We ran r2SCAN on C-site S (S_C) in tetragonal Ta4NbC4 (I4/m, tetragonal) (1-in-16 replacement) and found that its DOS within ~0.4 eV of E_F is 0.338 states/eV per atom.
We ran LDA on orthorhombic In2AsPS6 (Imm2, orthorhombic) and found that its effective mass of electrons is 0.59 m₀.
We ran PBEsol on a neutral Cd vacancy defect (Vac_Cd) (site 2 of 3) in trigonal CdZnS2 (P3m1, trigonal) (36-site supercell) (remark: doubtful) and found that its net μ_spin per cell is 0.274 μ_B and its largest local magnetic moment (spin contribution) is 0.038 μ_B.
When a rhombohedral Ga4BAs4Sb(11-20) slab (R3m, rhombohedral) (film 7.9 angstroms in thickness) is calculated with BEEF-vdW, the ionisation energy is 5.09 eV.